Computed values

crystal; symmetry; system; functional; d(In–N) of the most stretched bond at tensile strain ε = 18.8% [angstrom]; d(In–N) of the most stretched bond at tensile strain ε = 20% [angstrom]
InN; P63mc; wurtzite structure, in tension along [0001], other stresses relaxed; r²SCAN; 2.580; 2.665